First-principles data

Task: estimate the ωB97M-V//ωB97X-D3(BJ) result for the reactant complex of the gas-phase ligand exchange Al(CH3)2Cl + Al(N(CH3)2)3 → Al(N(CH3)2)(CH3)Cl + Al(N(CH3)2)2(CH3) (singlet) (remark: not checked against measurements).
Answer: enthalpy change from the free reactants at 298 K -179.3 kJ mol⁻¹

Q: What does LC-ωPBE-D3(BJ)/SMD//B3LYP-D4 give for the aqueous cleavage of the Si-Ge bond of Si(OH)2-Ge on an edge of a ten-atom cage cut from silicon and capped with H, as on a (100) face, with Si elsewhere (a cluster model of SiGe) by HF2⁻ (associative attack at 1 molar etchant, with 3 more water molecules included explicitly) (remark: this method missed its lab check)?
A: The G(reactant complex) − G(separated reactants) at 25 °C is 15.8 kJ mol⁻¹, the first transition-state free energy referenced to the reactants at infinite separation (silicon–fluorine bond formation, 25 °C) is 52.4 kJ mol⁻¹, the free-energy difference at 25 °C (first intermediate, an adduct, minus separated reactants) is 38.6 kJ mol⁻¹, the ΔG(isolated reactants → transition state 2) for cleavage of the Si–Ge bond at 25 °C is 50.3 kJ mol⁻¹, the Gibbs free energy of the second intermediate (bond cleaved, new group on the central atom) relative to the separated reactants at 25 °C is 34.2 kJ mol⁻¹ and the free energy of the third activated complex (H transfer) relative to the sum of the individual reactant free energies at 25 °C is 43.4 kJ mol⁻¹.

Task: estimate the ωB97X-D3(BJ) result for the gas-phase formation of PtH$_3$F$_3$ and BH$_2$F from PtH$_2$F$_4$ and BH$_3$ via ligand exchange.
Answer: length of the reacting Pt–F bond in the first reactant 2.10 angstrom, MBO of the reacting Pt–F bond in reactant 1 0.38, Pt partial charge in the first reactant (Hirshfeld scheme) 0.69 e, internuclear distance of the reacting B–H bond in the second reactant 1.20 angstrom, second-reactant Mayer bond order for the B–H bond that undergoes reaction 0.98 and q(B) (Hirshfeld, second reactant) 0.18 e

Q: What does r2SCAN with semicore states give for an O atom (bonded to 2 In and 2 Zn at 2.00 to 2.22 Å) in amorphous indium zinc oxide with an atomic In:Zn ratio of 2:1 (undefected host, quenched structure no. 4) (remark: such values missed their lab check; a learned potential made the glass)?
A: The electric quadrupole coupling constant C_Q of the O-17 nucleus is 1.87 MHz.